Simulation summary

bare m-WO<sub>3</sub>(001) surface, ordered monolayer of the thiol C11H25NS (R-SH → RS* + H*, R = 11-aminoundecyl, H* on a surface anion), 1.84 molecules/nm², 1 per cell by BEEF-vdW on rev-vdW-DF2 geometries (remark: not checked against measurements; protons moved, so the layer isn't quite the equation's product) => average reaction energy per adsorbate (uncoated surface and gas as reference, negative = favourable) -1.27 eV
gaseous SnCl2I, name: dichloroiodotin by G0W0@ωB97X-D3(BJ)//ωB97X-D3(BJ) (remark: not checked against measurements) => vertical ionization energy from occupied level 13 (counted from the HOMO, degenerate levels as one) 16.6 eV, vertical ionization energy from occupied level 14 (counted from the HOMO, degenerate levels as one) 21.7 eV, vertical ionization energy from occupied level 15 (counted from the HOMO, degenerate levels as one) 24.9 eV, vertical ionization energy from occupied level 16 (counted from the HOMO, degenerate levels as one) 25.3 eV
adsorbate-free Co (0001) facet, C atom (in C5H5Co; bonded to H, 2 C and Co; one of 5 alike) of the adsorbed product of the step Co(C5H5)(CO)* → Co(C5H5)* + CO* (earlier: CoCp(CO)2 dissociates at its bond to CO), adsorption density 1.19 nm⁻² by PBEsol ΔSCF on r2SCAN+rVV10 geometries (remark: not checked against measurements; the product may have lower forms) => core-level C 1s binding-energy shift (relative to C bonded to H, 2 C and Co in gaseous CoCp(CO)2, after adding the adsorbate-free surface's work function) -1.94 eV
amorphous In-Ga-O with In:Ga = 1:5, O atom (bonded to 2 Ga; to 1 In and 2 Ga without the defect; 3.09 Å from the defect) at an O vacancy holding one H (charge +1; as H on metal; the missing O was bonded to 1 In and 2 Ga; nearest metals Ga at 1.6 Å, In at 2.3 Å, Ga at 2.7 Å, Ga at 2.9 Å and Ga at 3.2 Å) by LAK on r2SCAN geometries (remark: such values missed their lab check; a learned potential made the glass; includes a lasting rearrangement of the glass) => nuclear quadrupole coupling constant C_Q of ¹⁷O 4.80 MHz
amorphous multicomponent oxide with In, Ga and Zn cations in a mole ratio of 3:1:2, O atom (bonded to 2 In and 1 Ga; 3.48 Å from the defect) at interstitial H (charge +1; as a hydroxyl; nearest metals Zn at 2.3 Å, Zn at 2.5 Å, Zn at 2.8 Å, Ga at 3.1 Å and Zn at 3.1 Å) by DFT-r2SCAN (remark: such values missed their lab check; a learned potential made the glass) => nuclear quadrupole coupling constant C_Q of ¹⁷O 3.38 MHz, electric-field-gradient (EFG) asymmetry η 0.30
O-vacancy complex with 2 N in place of 2 neighboring O, near the interface between amorphous SiO<sub>2</sub> and the amorphous InGaZnO<sub>4</sub> beneath it, 3.3 Å into the a-InGaZnO<sub>4</sub> from interface 1 by DFT-HSE06 (remark: one site in one model) => net spin moment of the cell at charge +6 0.00 μB
β-Ga2O3 [C2/m], Hf on Ga's site next to a vacancy of Ga, in its lowest form at each charge by DD-r2SCAN (remark: not checked against measurements) => min eig(P<sub>ij</sub>), elastic dipole tensor, q = -2, E<sub>F</sub> − E<sub>VBM</sub> = 0 (positive for expansion) 3.0 eV, middle eigenvalue of the elastic dipole tensor, charge state -2, E<sub>F</sub> at the valence band maximum (positive for lattice expansion) 8.5 eV, highest principal component of the elastic dipole tensor, P<sub>max</sub> (charge state -2, Fermi level at the valence band maximum, positive for expansion of the host) 19.6 eV
bilayer of a-Al<sub>2</sub>O<sub>3</sub> on top of a-InGaZn<sub>4</sub>O<sub>7</sub>, Zn atom (bonded to 3 O at 1.86 to 1.91 Å; 3.0 Å from the defect's centre; 1.6 Å into the amorphous InGaZn4O7 from the interface) at an O vacancy with added S (charge +6; 0.9 Å into the amorphous Al2O3 from the interface) in a stack by PBEsol ΔSCF on HSE06 geometries (remark: atoms' shifts narrowly missed their lab check; one small model of the interface; includes a wider rearrangement of the stack; an unsure alignment; atoms move off their sites; the passivant doesn't stay bonded at the defect) => Zn 2p BE shift (reference: mean peak position inside the amorphous InGaZn<sub>4</sub>O<sub>7</sub>, defect absent) 1.55 eV, initial-state (IS) core-level shift ΔE<sub>IS</sub> of Zn 2p, with the mean binding energy inside the defect-free amorphous InGaZn<sub>4</sub>O<sub>7</sub> taken as zero 1.75 eV, Zn 2p CLS, screening part (ref. mean line inside defect-free a-InGaZn<sub>4</sub>O<sub>7</sub>) -0.20 eV